Calculated properties

r²SCAN run on MgZnO2 (space group Pmc21), Sn on Zn's site, an ordered alloy finished: distance from the Sn atom to its nearest neighbour, O (charge 0) = 2.18 Å, displacement of the Sn atom from the lattice site (charge 0) = 0.06 Å
PBEsol ΔSCF on r2SCAN+rVV10 geometries run on amorphous Si₃N₄ with surface densities of 4.3 F per nm² and 4.3 NH per nm², C atom (bonded to 2 C and N) of intact adsorbed aniline, coverage = 0.86/nm2 (remark: its lab check passed, but had no case like this; one small patch, and a learned potential made the glass; the surface is metastable, as it has a lower form) finished: core-level C 1s binding energy (from the vacuum level of the adsorbate-free surface, calibrated to one measured line) = 291.27 eV
optB88-vdW//rev-vdW-DF2 run on CH3 adsorbed on Al-terminated RuAl(100) precovered with 1.9 chd per nm², 1.61 nm² cell, chd: 1,3-cyclohexadiene (remark: the same calculation in rev-vdW-DF2 missed its lab check on clean surfaces; the clean surface's cell may differ in width) finished: change in adsorption energy from the clean surface (positive if weaker) = -0.04 eV
RPBE on rescaled r2SCAN geometries run on NbN (niobium nitride) (space group #187), O interstitial, O incorporated from H₂O with loss of H₂, at its preferred site coordinated to 3 Nb and 6 N (remark: not checked against measurements) finished: solution energy (without zero-point energy) = 3.04 eV, solution energy (with zero-point energy from r2SCAN) = 2.87 eV
r2SCAN+rVV10//rev-vdW-DF2 run on CH₂CH₂OH on acac-precovered Ru(0001) (2.5 acac/nm²), 1.59 nm² cell, acac: acetylacetonate (remark: the same calculation in rev-vdW-DF2 missed its lab check on clean surfaces; the clean surface's cell may differ in width) finished: change in adsorption energy from the clean surface (positive if weaker) = 0.63 eV
HSE06 run on polar orthorhombic Hf₀.₂₅Zr₀.₇₅O₂ (space group 29) with cation-site Ga at 12.5% and compensating O vacancies on 3.12% of the O sublattice, no applied stress, random alloy modelled by one Zr₂₁Hf₇Ga₄O₆₂ SQS, single-domain, axis convention: 1 the longest axis, 3 parallel to P on the fluorite-referenced branch (remark: not checked against measurements; the polar phase is strongly distorted) finished: piezoelectric constant d33,f of a clamped film (along c) = -3.75 pm/V
LAK on r2SCAN geometries run on amorphous In-Ga oxide (In:Ga = 1:1), O atom (bonded to 3 In and 1 Ga; 2.87 Å from the defect) at interstitial H (charge -1; as a hydroxyl; nearest metals In at 2.5 Å, In at 2.5 Å, In at 2.6 Å, In at 2.8 Å and Ga at 3.0 Å) (remark: such values missed their lab check; a learned potential made the glass; metals trap two of the electrons, and in HSE06 such forms are almost never as stable as charge +1; includes a lasting rearrangement of the glass) finished: quadrupole coupling C_Q of ¹⁷O = -2.49 MHz
LAK with a full core hole on r2SCAN geometries run on a-InGaZnO₄ (low density, 4.75 g/cc), O atom (of a hydroxyl; neighbours Ga at 1.87 Å (which has 4 O), In at 2.19 Å (6 O), In at 2.60 Å (5 O); H at 0.993 Å; 0.99 Å from the defect) at interstitial H (charge +1; as a hydroxyl; nearest metals Ga at 2.3 Å, Ga at 2.6 Å, In at 2.7 Å, Ga at 2.9 Å and Ga at 3.1 Å) (remark: such values missed their lab check; a learned potential made the glass; includes a lasting rearrangement of the glass) finished: shift of the onset of the O K-edge absorption (relative to the same atom without the defect) = 1.64 eV, shift of the centroid of the O K-edge absorption (relative to the same atom without the defect) = 1.11 eV
harmonic transition-state theory on RPBE//rev-vdW-DF2 run on the reaction C2H2* → 2 CH* on Al-terminated θ-CuAl2(001) precovered with 5.5 N per nm², 1.46 nm² cell (remark: the surface itself rearranges; the layer rearranges into a higher form than its reference, and a lower one may exist; an adsorbed state may be short-lived; the barrier may be too high, as the path starts above the reactants' lowest state) finished: log10 of the forward rate constant in s⁻¹ (200 °C) = 1.4, log10 of the forward rate constant in s⁻¹ (300 °C) = 3.4, log10 of the forward rate constant in s⁻¹ (400 °C) = 4.8
HSE06 run on rhombohedral YOF (space group R-3m), Br on F's site (remark: this charge state isn't settled) finished: distance from the Br atom to its nearest neighbour, O (charge +2) = 1.99 Å, displacement of the Br atom from the lattice site (charge +2) = 1.97 Å, distance from the Br atom to its nearest neighbour, Y (charge 0) = 2.62 Å, displacement of the Br atom from the lattice site (charge 0) = 0.15 Å, distance from the Br atom to its nearest neighbour, Y (charge -2) = 2.63 Å, displacement of the Br atom from the lattice site (charge -2) = 0.30 Å
HSE06-D3(BJ)//r2SCAN+rVV10 run on rutile TiO₂(110) after surface fluorination to a terminal F coverage of 5.2/nm² and a bridging F coverage of 5.2/nm², etch step *TiF2 + *O + HF(g) + H2O(g) → *TiF2-F + *O-H + H2O(g) (HF splitting its H-F bond over TiF2 and O, with H2O as the proton's relay), before the step, one Ti at the site has bonded neighbors O at 1.86, 1.90, 1.90, 2.02 Å and F at 1.97, 1.97 Å, simulation cell area 1.15 nm² (remark: not checked against measurements; an adsorbed atom ends beneath the surface; other bonds change too; sensitive to the slab's thickness; the surface is metastable, as it has a lower form) finished: reaction energy (from the separated reactants to the separated products, at the best site found) = -0.82 eV
ωB97M-V//ωB97X-D3(BJ) run on gas-phase ion-pair formation e⁻ + SbMe2(NiPr2) → SbMe2⁻ + NiPr2⁺ (rearranged) + e⁻ (remark: not checked against measurements) finished: thermochemical threshold energy at 0 K = 5.95 eV
r2SCAN+rVV10 run on SiMeCl3 adsorbed on Si(111), with one H on each top Si atom, molecular adsorption, coverage 0.87 nm⁻² (remark: not checked against measurements) finished: adsorption energy (negative if bound) = -0.27 eV
RPBE run on SiO₂ layer on Si₀.₇₅Ge₀.₂₅(110) strained to match silicon in-plane, Si dangling bond (backed by three Si, a centre of the Pb family) near the interface, 0.7 Å into the Si0.75Ge0.25 from interface 2, total charge 0, reaction: Si• + HF → Si-F + H (remark: one path at one site in one model; the released atom ends up bonded, not free; not checked against measurements) finished: energy of the initial state relative to the neutral dangling bond alone and HF in the gas = 0.89 eV, energy of the transition state relative to the neutral dangling bond alone and HF in the gas = 1.68 eV, energy of the final state relative to the neutral dangling bond alone and HF in the gas = 0.55 eV
HSE06 run on ferroelectric LiNbO3 (space group R3c), Cu on Nb's site, with the pure elements as reservoirs (remark: a hybrid suits this metal reservoir poorly; not checked against measurements) finished: formation energy with Fermi level in mid gap = 9.74 eV, most stable charge with Fermi level in mid gap = -3 e, formation energy with Fermi level at valence band top (charge +3) = 7.16 eV, formation energy with Fermi level at valence band top (charge +1) = 10.00 eV, formation energy with Fermi level at valence band top (charge -2) = 15.33 eV, formation energy with Fermi level at valence band top (charge -3) = 17.44 eV
r²SCAN run on amorphous indium zinc oxide with an atomic In:Zn ratio of 1:2, O atom (bonded to 1 In and 3 Zn at 1.95 to 2.14 Å), non-defective cell, melt-quench realization 7 (remark: such values missed their lab check; a learned potential made the glass) finished: quadrupole coupling C_Q of ¹⁷O = 2.41 MHz, field-gradient asymmetry η = 0.08
HSE06 run on near-interface N_Si in the Si₂N₂O/Si(001) system, 3.9 Å from interface 1 on the Si side (remark: one site in one model; shallow levels aren't counted) finished: stable charge with the Fermi level at the VBM of Si = 0.00 e, stable charge with the Fermi level at the CBM of Si = -1 e
PBEsol run on wurtzite zinc oxide, Pd interstitial, at the lowest point of the migration energy curve (remark: a rival form or path lies close; not checked against measurements) finished: relaxation volume (charge +1, Fermi level at the valence band top) = 19.4 Å³, relaxation volume (charge +1, Fermi level at the conduction band bottom) = 21.0 Å³
B3LYP-D4/C-PCM run on SiO₂ etching by aqueous HF₂⁻ plus NH₄⁺ (cluster Si(OSiH₃)₃-OSiH₃, Si-O bond broken), associative reaction path, 1 M etchant as a preformed complex, 3 added explicit waters (remark: this method missed its lab check) finished: Gibbs energy rise at 25 °C (between the two points that set ωB97M-V's barrier) = 69.7 kJ/mol
rev-vdW-DF2 run on reaction NiCp(NO)* → Ni(cyclo[CCHCHCHCH])(NO)* + H* on Ni-terminated δ-Ni2Si(100) (axes b < a < c) precovered with 3.8 Cl per nm², A = 1.05 nm² (remark: this method missed its lab check on clean surfaces' barriers; the layer rearranges into a higher form than its reference, and a lower one may exist; no saddle was found on the path) finished: energy of the proposed path's top relative to the gas-phase reactant = -1.04 eV, energy of the proposed path's top less that on the clean surface, both relative to the gas = 0.82 eV
PBE0-D3(BJ)/SMD//B3LYP-D4 run on Mo-O bond breaking by HF(aq) in MoO₃ modeled as a MoO₂(OH)-OMoO₂OH cluster, 3 additional explicit waters, etchant concentration 1 mol/L, via initial coordination of the entering group to the metal (remark: this method missed its lab check; the change with temperature is unreliable; the metal has fewer neighbors than in many solids, so may react far more easily than its film; the metal may hold too few waters; ωB97M-V's barriers on metals are below measured ones; forms with a further bridge, which can be much lower, were left out) finished: log10 of the Eyring rate per bond in s⁻¹ (80 °C, 1 mol/L of etchant) = 5.4
RPBE//rev-vdW-DF2 run on reaction Zn(iPr-amd)(C2H5)* → Zn(iPr-amd)* + C2H5* on Cu(111), iPr-amd: N,N'-diisopropylacetamidinate (remark: the reactant is unbound in this method, so this means little) finished: activation barrier from the adsorbed reactant = 0.50 eV
ωB97X-D3(BJ) run on protonolysis reaction Rh(NH₂)₃F₃(g) + NH₃(g) → Rh(NH₂)₄F₂(g) + HF(g) finished: H-F distance (new bond in the second product) = 0.93 Å, H-F Mayer bond order (new bond in the second product) = 0.97
rev-vdW-DF2//r2SCAN+rVV10 run on otherwise H-covered 4H-SiC(000-1), reaction GeH4(g) → GeH3* + H* (dissociative adsorption) at two neighbouring top atoms (bare C and bare C), 0.98 nm² cell (remark: not checked against measurements) finished: adsorption energy before reaction (negative if bound) = -0.26 eV, reaction energy (from the separated reactants to the product) = -4.16 eV